Simulation summary

Formula  Symmetry  System  Functional  Remark  Result
YGe3  #63  (001) biaxial strain, ε = -2%  r²SCAN  -  lattice constant a 3.944 Å; lattice constant b 20.68 Å; lattice constant c 3.949 Å; density 6.328 g/cm³; mean distance to the nearest neighbour 2.593 Å; shortest distance from Ge to its first shell of neighbours 2.452 Å
H2NbBiO6  #148  -  GGA-PBE  -  volume 10 Å³/atom
Au2PbPSb  Amm2  on the lattice of Au2GePSb  r²SCAN  -  density of states within about 0.2 eV of the Fermi level 0.260 states/eV per atom
Li2AuAgSn2  P-6m2  +2% biaxial strain in the (0001) plane  rSCAN  -  density of states within about 0.2 eV of the Fermi level 0.254 states/eV per atom
HfSi3O8  #12  in the unit cell of TiSi3O8  PBE0  -  calculated smallest direct gap 6.245 eV
SnSeN2S  I-4m2  -  GGA-PBEsol  -  volume 15 Å³/atom
Ti3W3Al2C4  P3m1  -  GGA-PBE  -  density of states within about 0.4 eV of the Fermi level 0.465 states/eV per atom
Sn2SSe3  P3m1  on the lattice of W2SSe3  PBE+D3(BJ)  -  mean distance to the nearest neighbour 2.695 Å; mean distance from the Sn site to its 6 nearest neighbours 2.784 Å
Ca3Ti2SnO9  #38  -  LAK  doubtful: it includes the strain energy of another functional's geometry  energy of formation -3.1 eV/atom
matlockite-type BaFI  -  -  GGA-PBE  -  lowest optical phonon at the zone centre (negative if imaginary) 57.10 cm⁻¹; mean electronic relative permittivity 3.609; long-wavelength refractive index (mean over directions) 1.900; birefringence (extraordinary less ordinary index) -0.059
Bi5SbTe6  #156  -  PBE+D3(BJ)  -  energy of formation -0.2 eV/atom
PbSn4Se5  #139  -  PET-MAD-S 1.6 (machine-learned potential)  -  energy of formation -0.5 eV/atom
InFeCrO4  R3m  -  GGA-PBE  -  energy of formation -1.4 eV/atom
pre-perovskite PbTiO3  -  +1.5% equibiaxial strain in (001), other strain components zero  PET-MAD-S 1.6 (machine-learned potential)  -  energy relative to the unstrained cell 2.322 meV/atom; mean in-plane stress, positive in tension 1.601 GPa
C  R-3m  +1% uniaxial strain along [11-20], other dimensions held  LDA  -  energy relative to the unstrained cell 2.848 meV/atom; uniaxial stress, positive in tension 10.46 GPa
TlAlSe2  #140  (100) biaxial strain, ε = +2.25%  LDA  -  volume 25 Å³/atom
InAl2As2Bi  #156  in the unit cell of InAl2As2Sb  LDA  -  calculated band gap 0.0 eV
VSeS  P-6m2  on the lattice of MoSeS  PBE+D3(BJ)  -  mean distance to the nearest neighbour 2.402 Å; mean distance from the V site to its 6 nearest neighbours 2.415 Å
Sc2PCl3  #123  -  MACE-MPA-0 (machine-learned potential)  -  shear modulus (Hill average) 32.66 GPa; Young's modulus (Hill average) 81.69 GPa; elastic constant C11 124.5 GPa; elastic constant C12 29.08 GPa; elastic constant C13 5.20 GPa; elastic constant C33 163.9 GPa
I-AuBr  I41/amd  +2% biaxial strain in the (110) plane  PBE+D3(BJ)  -  strain normal to the (110) plane -3.329 %
MgCdZn2O4  #6  -  GGA-PBEsol  -  calculated smallest direct gap 0.685 eV
Ge2SiN4  #9  -  PBE+D3  -  mean electron mass 0.30 m_e
Mg4HfTiO8  #17  -  SevenNet-0 (machine-learned potential)  -  energy of formation -3.0 eV/atom
SrZrO3  Pnma  -  GGA-PBE  -  mean electron mass 0.68 m_e
wurtzite InN  -  (11-20) biaxial strain, ε = -3.6%  GFN1-xTB (tight binding)  -  lowest optical phonon at the zone centre (negative if imaginary) 64.38 cm⁻¹
Ge3Si5  #38  -  GFN1-xTB (tight binding)  -  lowest optical phonon at the zone centre (negative if imaginary) 58.13 cm⁻¹
Pt2Ni3Cu5  C2/m  +3% uniaxial strain along [100]  PET-OMat-S (machine-learned potential)  -  energy relative to the unstrained cell 6.968 meV/atom; uniaxial stress, positive in tension 5.938 GPa
ScInN2  #166  pressurized to 8 GPa  GGA-PBE  -  static permittivity 39
fluorite-type CoSi2  #225  (001) biaxial strain, ε = +1.6%  PET-MAD-S 1.6 (machine-learned potential)  -  lowest optical phonon at the zone centre (negative if imaginary) 282.6 cm⁻¹
CdZnS2  #156  under uniaxial strain of +1.5% in the [1-100] direction  GGA-PBE  -  lowest optical phonon at the zone centre (negative if imaginary) 53.17 cm⁻¹
W3S4Se2  -  2D slab  HSE  -  calculated band gap 2.4 eV
MgZn4S4Se  R3m  -  MACE-MPA-0 (machine-learned potential)  -  lowest optical phonon at the zone centre (negative if imaginary) 43.32 cm⁻¹